* amorphous-phase InGaZnO4, O atom (bonded to 1 In, 1 Ga and 2 Zn at 1.84 to 2.51 Å), defect-free, melt-quenched sample 8: LAK on r2SCAN geometries (remark: such values missed their lab check; a learned potential made the glass) ¹⁷O quadrupole coupling C_Q (eQV_zz/h) 2.46 MHz